F (space group Cmce)
functional: HSE06+D3
atomic volume: 15.6 Å³ per atom

cubic Li9NSe3 (space group Pm-3m)
functional: DFT-r2SCAN
onset of the high-absorption region (α ≥ 10/μm): 4.277 eV
optical reflectivity at a wavelength of 589 nm: 14.85 %
refractive index at 589 nm: 2.254
k at 589 nm: 0.000
refractive index at 193 nm: 2.204
k at 193 nm: 1.722